Computed values

HfZr5RuS [No. 1] by PET-OMat-S (machine-learned potential) → Voigt–Reuss–Hill shear modulus 43.37 GPa, Hill Young's modulus E_H 114.7 GPa, maximum phonon frequency at Γ (simulation cell) 423.7 cm⁻¹, excess enthalpy over a mechanical mixture of P-1 Zr6RuS and P-1 Hf6RuS -5.737 meV per atom, ν_VRH 0.323, longitudinal wave speed c_L in a polycrystal 4.680 km/s